Simulation summary

Calculations on Sc–N bond cleavage in Sc(OH)2(H2O)-NHSc(OH)2(H2O) (a cluster model of ScN) by HF2⁻ in aqueous solution (3 further explicit waters, etchant at 1 mol/L, a path on which the metal first binds the new group) with r2SCAN-D4/SMD//B3LYP-D4 (remark: this method missed its lab check; includes the metal's uptake of water; the metal may hold too few waters; forms with a further bridge, which can be much lower, were left out) yield a ΔG(separated reactants → product complex) at 25 °C of -163.2 kJ/mol.
With LC-ωPBE-D3(BJ)/SMD//B3LYP-D4, we obtain for H3PO4-promoted hydrolytic cleavage of the Si–O bond of Si(OSiH3)2(NH2)-OSiH3 (a cluster representing silicon oxynitride) in water (3 further explicit waters, etchant at 1 mol/L, associative path) (remark: this method missed its lab check) a ΔG(separated reactants → product complex) at 25 °C of 4.4 kJ/mol.
With ωB97M-V/SMD//B3LYP-D4, we obtain for the aqueous cleavage of the Al-N bond of Al(OH)2(H2O)-NHAl(OH)2(H2O) (a cluster model of AlN) by H2O2 (keeping its O-O bond) (3 further explicit waters, etchant at 1 mol/L, a path on which the metal first binds the new group) (remark: this method missed its lab check; includes the metal's uptake of water; the metal may hold too few waters; forms with a further bridge, which can be much lower, were left out) a ΔG(separated reactants → product complex) at 25 °C of -24.0 kJ/mol.
Calculations on the wet-etch reaction in which aqueous NH2O⁻ breaks the Si-Si bond of silicon modeled as a Si(SiH3)2(OH)-SiH3 cluster (3 further explicit waters, etchant at 1 mol/L, associative path) with LC-ωPBE-D3(BJ)/SMD//B3LYP-D4 (remark: this method missed its lab check) yield a ΔG(separated reactants → product complex) at 25 °C of -84.1 kJ/mol.
Calculations on TaO(OH)2-OTaO(OH)2 + NH2OH(aq) (Ta–O cleavage, attack via the etchant's O, Ta2O5 cluster model) (3 further explicit waters, etchant at 1 mol/L, a path on which the metal first binds the new group) with ωB97M-V/SMD//B3LYP-D4 (remark: this method missed its lab check; includes the metal's uptake of water; the metal may hold too few waters; forms with a further bridge, which can be much lower, were left out) yield a ΔG(separated reactants → product complex) at 25 °C of -30.7 kJ/mol.
With PBE0-D3(BJ)/SMD//B3LYP-D4, we obtain for the aqueous cleavage of the Ge-O bond of Ge(OH)3-OGe(OH)3 (a cluster model of GeO2) by acetic acid (3 further explicit waters, etchant at 1 mol/L, associative path) (remark: this method missed its lab check) a ΔG(separated reactants → product complex) at 25 °C of 24.4 kJ/mol.
Calculations on aqueous Ga-Sb scission with HCl as the etching species (GaCl2(H2O)-SbH2 cluster for GaSb) (3 further explicit waters, etchant at 1 mol/L, its parts already together, a path on which the metal first binds the new group) with ωB97M-V/C-PCM//B3LYP-D4 (remark: this method missed its lab check; includes the metal's uptake of water; the metal may hold too few waters) yield a ΔG(separated reactants → product complex) at 25 °C of -19.2 kJ/mol.
With DLPNO-CCSD(T)/CBS//B3LYP-D4 plus ωB97M-V/SMD solvation, we obtain for the aqueous cleavage of the Si-P bond of SiH2(OH)-PH2 (a cluster model of phosphorus-doped silicon) by OH⁻ (3 further explicit waters, etchant at 1 mol/L, associative path) (remark: this method missed its lab check) a ΔG(separated reactants → product complex) at 25 °C of -77.3 kJ/mol.
Calculations on aqueous Ti-O scission with HF as the etching species (Ti(OH)2F-OTi(OH)3 cluster for TiO2) (3 further explicit waters, etchant at 1 mol/L, a path on which the metal first binds the new group) with ωB97M-V/C-PCM//B3LYP-D4 (remark: this method missed its lab check; includes the metal's uptake of water; the metal may hold too few waters; forms with a further bridge, which can be much lower, were left out) yield a ΔG(separated reactants → product complex) at 25 °C of -8.2 kJ/mol.
Calculations on Si–Si bond cleavage in the silicon cluster model SiH3-SiH3 by HCl in water (3 further explicit waters, etchant at 1 mol/L, its parts already together, direct path with no adduct) with r2SCAN-D4/SMD//B3LYP-D4 (remark: this method missed its lab check; a structure keeps a stray imaginary mode) yield a ΔG(separated reactants → product complex) at 25 °C of -22.0 kJ/mol.
With ωB97M-V/C-PCM//B3LYP-D4, we obtain for the aqueous cleavage of the Si-O bond of Si(C2H5)(OH)2-OSiH3 (a cluster model of a low-k film or a silane's monolayer) by HF with H3O⁺ (3 further explicit waters, etchant at 1 mol/L, its parts already together, associative path) (remark: this method missed its lab check) a ΔG(separated reactants → product complex) at 25 °C of 16.7 kJ/mol.
With PBE0-D3(BJ)/SMD//B3LYP-D4, we obtain for the aqueous cleavage of the Si-O bond of Si(OH)2F-OSi(OH)3 (a cluster model of SiO2) by HF with acetic acid (3 further explicit waters, etchant at 1 mol/L, its parts already together, associative path) (remark: this method missed its lab check) a ΔG(separated reactants → product complex) at 25 °C of -3.0 kJ/mol.
With LC-ωPBE-D3(BJ)/SMD//B3LYP-D4, we obtain for Sn-N scission by HF2⁻ at an oxidized Sn nitride surface (aqueous, cluster model Sn(OH)3-NHSn(OH)3) (3 further explicit waters, etchant at 1 mol/L, a path on which the metal first binds the new group) (remark: this method missed its lab check; includes the metal's uptake of water; the metal may hold too few waters; forms with a further bridge, which can be much lower, were left out) a ΔG(separated reactants → product complex) at 25 °C of -125.6 kJ/mol.
With ωB97M-V/SMD//B3LYP-D4, we obtain for attack by H2O2, with retention of its O–O bond, that ruptures the Al–O bond of an Al(OH)2(H2O)-OAl(OH)2(H2O) cluster representing Al2O3 in aqueous medium (3 further explicit waters, etchant at 1 mol/L, a path on which the metal first binds the new group) (remark: this method missed its lab check; includes the metal's uptake of water; the metal may hold too few waters; forms with a further bridge, which can be much lower, were left out) a ΔG(separated reactants → product complex) at 25 °C of 14.1 kJ/mol.
Calculations on the wet-etch reaction in which aqueous OH⁻ breaks the Si-Si bond of silicon modeled as a SiH2(OH)-Si(OH)3 cluster (3 further explicit waters, etchant at 1 mol/L, associative path) with ωB97M-V/C-PCM//B3LYP-D4 (remark: this method missed its lab check) yield a ΔG(separated reactants → product complex) at 25 °C of -155.5 kJ/mol.
With r2SCAN-D4/SMD//B3LYP-D4, we obtain for the hydrolytic cleavage by H3O⁺(aq) of the Si–O bond in SiF3-OH (3 further explicit waters, etchant at 1 mol/L, associative path) (remark: this method missed its lab check; probably too high, as the hydronium must stay beside the bond) a ΔG(separated reactants → product complex) at 25 °C of 27.9 kJ/mol.
With r2SCAN-D4/SMD//B3LYP-D4, we obtain for the aqueous cleavage of the Si-N bond of Si(OH)2-NH in the ring Si(OH)2NH(SiH2NH)3 (a cluster model of silicon nitride) by water (3 further explicit waters, in pure water, associative path) (remark: this method missed its lab check) a ΔG(separated reactants → product complex) at 25 °C of -20.4 kJ/mol.
With r2SCAN-D4/SMD//B3LYP-D4, we obtain for attack by H2O2, with retention of its O–O bond, that ruptures the Si–O bond of a Si(OH)2F-OSi(OH)3 cluster representing SiO2 in aqueous medium (3 further explicit waters, etchant at 1 mol/L, associative path) (remark: this method missed its lab check) a ΔG(separated reactants → product complex) at 25 °C of 33.6 kJ/mol.
With LC-ωPBE-D3(BJ)/SMD//B3LYP-D4, we obtain for the aqueous cleavage of the Si-N bond of SiCl(OH)2-NHSiH3 (a cluster model of nitride with leftover Cl) by water (helped by H3PO4) (3 further explicit waters, etchant at 1 mol/L, associative path) (remark: this method missed its lab check) a ΔG(separated reactants → product complex) at 25 °C of -26.2 kJ/mol.
With LC-ωPBE-D3(BJ)/SMD//B3LYP-D4, we obtain for the aqueous cleavage of the Si-O bond of Si(OSi(OH)3)2F-OSi(OH)3 (a cluster model of SiO2) by HF2⁻ (3 further explicit waters, etchant at 1 mol/L, associative path) (remark: this method missed its lab check) a ΔG(separated reactants → product complex) at 25 °C of 11.8 kJ/mol.
Calculations on Si–Ge bond cleavage in SiH(GeH3)F-GeH3 (a cluster model of SiGe) by HF2⁻ in aqueous solution (3 further explicit waters, etchant at 1 mol/L, associative path) with r2SCAN-D4/SMD//B3LYP-D4 (remark: this method missed its lab check) yield a ΔG(separated reactants → product complex) at 25 °C of -87.2 kJ/mol.
With LC-ωPBE-D3(BJ)/SMD//B3LYP-D4, we obtain for the aqueous cleavage of the Si-N bond of Si(NH2)(OH)2-N(SiH3)2 (a cluster model of silicon nitride) by HF (3 further explicit waters, etchant at 1 mol/L, associative path) (remark: this method missed its lab check) a ΔG(separated reactants → product complex) at 25 °C of -64.6 kJ/mol.
Calculations on aqueous Ga-Sb scission with HF as the etching species (GaCl2(H2O)-SbH2 cluster for GaSb) (3 further explicit waters, etchant at 1 mol/L, a path on which the metal first binds the new group) with ωB97M-V/SMD//B3LYP-D4 (remark: this method missed its lab check; includes the metal's uptake of water; the metal may hold too few waters) yield a ΔG(separated reactants → product complex) at 25 °C of -5.3 kJ/mol.
With r2SCAN-D4/SMD//B3LYP-D4, we obtain for the aqueous reaction of HF2⁻ with [Al(OH)3-OSi(OH)3]⁻ (a cluster representing a silicate of Al) that breaks the Al–O bond (3 further explicit waters, etchant at 1 mol/L, a path on which the metal first binds the new group) (remark: this method missed its lab check; continuum solvation is poor at so high a charge; includes the metal's uptake of water; the metal may hold too few waters; forms with a further bridge, which can be much lower, were left out) a ΔG(separated reactants → product complex) at 25 °C of -15.3 kJ/mol.